Simulation summary

Crystal, Case, Method, Remark, Result
amorphous 1:4:1 indium-gallium-zinc oxide, "H atom (neighbours Ga at 2.20 Å (which has 3 O); nearest O at 2.68 and 2.76 Å; H at 0.771 Å) at an O vacancy holding two H (charge +1; as H2; the missing O was bonded to 3 Ga; nearest metals Ga at 1.9 Å, Ga at 2.4 Å, Ga at 2.8 Å, Ga at 3.0 Å and Ga at 3.2 Å)", LAK on r²SCAN geometries, a learned potential made the glass; this form is never the stable one in HSE06, l = 0 component of the spin population in the atom's PAW augmentation sphere -0.013 electrons
Mo(110) with one threefold-site O atom per two top-layer Mo atoms (2×1 periodicity), "Cl atom (bonded to 3 Mo of the surface) of reacted TaCl5 (split into Cl4Ta (on Mo and O) and Cl (on Mo)), areal coverage of 0.89 per square nanometer", PBEsol ΔSCF on r²SCAN+rVV10 geometries, not checked against measurements; other products may be lower, Cl 2p3/2 CLS w.r.t. site-averaged Ta-bound Cl in TaCl5(g) (adsorbate-free surface WF added) -1.80 eV
the gas-phase reaction TeMeCl → TeCl + Me, -, a collision-limit estimate on ωB97M-V//PBE0-D3(BJ), not checked against measurements; spin-orbit coupling is treated only roughly, common logarithm of an upper bound on the high-pressure-limit rate constant in s⁻¹ at 200 °C -7.0; common logarithm of an upper bound on the high-pressure-limit rate constant in s⁻¹ at 300 °C -2.9; common logarithm of an upper bound on the high-pressure-limit rate constant in s⁻¹ at 400 °C 0.1
a single Ru adatom on Ni(100), -, r²SCAN+rVV10, this method missed its lab check on metal adatoms, "adatom adsorption energy, E_ads = E(slab+atom) − E(slab) − E(atom) -5.344 eV"